bare m-HfO₂(1̄11) surface, surface Hf atom (bonded to 6 O, and to O of the adsorbate; 1.3 Å below the adsorbate-free surface's top heavy atom) beside intact adsorbed EtCOOH, adsorbate coverage of 0.76 per nm² by HSE06 ΔSCF on r2SCAN+rVV10 geometries (remark: its lab check passed, but had no case like this; at best metastable, as a reacted form is lower; a bond of the surface opens; less sure for a transition metal in a compound) → Hf 4f7/2 binding energy shift relative to the substrate peak 0.12 eV